DFT results

Task: estimate the DFT-PBEsol result for the Ta-Zn-Al compound TaZnAl2 (space group P4/mmm) (remark: without LO-TO splitting).
Answer: highest zone-center phonon frequency 341 cm⁻¹

Task: estimate the DFT-r2SCAN result for Rh2O3(II)-type Ga2O3.
Answer: mean electronic relative permittivity 4.207 and long-wavelength refractive index (mean over directions) 2.051
In the lab, Ga2O3 (C2/m) shows an electronic permittivity of 3.61 and a refractive index of 1.93.

Q: What does DFT-HSE06 give for the lanthanum ruthenium selenide La2RuSe (space group P4/mmm)?
A: The elastic constant C33 is 173.3 GPa, the elastic constant C44 is 31.36 GPa and the Poisson's ratio (Hill average) is 0.304.

Task: estimate the DFT-r2SCAN result for Zn4As2IBr (space group I-4).
Answer: density 4.907 g/cm³, mean distance to the nearest neighbour 2.478 Å, lattice constant a 5.930 Å, lattice constant c 11.90 Å, mean distance from Br to its 4 nearest neighbours 2.782 Å and mean distance from I to its 4 nearest neighbours 2.843 Å

Task: estimate the PET-MAD-S 1.6 (machine-learned potential) result for Ca2HfZrSbP3 (space group Pm) ((001) in-plane biaxial strain of -1%).
Answer: volume 22.5 Å³ per atom

Q: What does HSE12 give for MgSnPAs (space group I2_12_12_1) (lattice parameters set to CdSnPAs values)?
A: The calculated band gap is 1.81 eV.

Task: estimate the DFT-PBEsol result for the titanium carbide Ti6C (space group P-31m).
Answer: density of states within about 0.2 eV of the Fermi level 0.937 states/eV per atom

Q: What does DFT-PBEsol give for the Nb-Ru-Bi compound NbRuBi (space group F-43m)?
A: The static dielectric constant is 41.2.

Task: estimate the evGW0@r²SCAN result for the scandium gallium aluminum nitride ScGa2AlN4 (space group Cmmm) ((010) in-plane biaxial strain of +3%).
Answer: calculated band gap 1.36 eV

Task: estimate the SevenNet-0 (machine-learned potential) result for Zr4N2SbS (space group P-6m2).
Answer: volume 16.4 Å³ per atom

Q: What does DFT-PBEsol give for Ga2Al2AsSb3 (space group P3m1) (remark: without LO-TO splitting)?
A: The highest zone-center phonon frequency is 328 cm⁻¹.

Task: estimate the MS-PBEl result for ordered Cs0.6Li0.4Br (space group Imm2).
Answer: volume 37.5 Å³ per atom